Computed values

DFT-r2SCAN predicts that an Al–H defect pair (Al(Ti)–H(i)) in rutile (titania) (charge state 0) has a Q_Ti (Bader, single atom at r = 3.7 Å from the defect centre) of 2.35 e and a Q_O (Bader, single atom at r = 4.3 Å from the defect centre) of -1.15 e.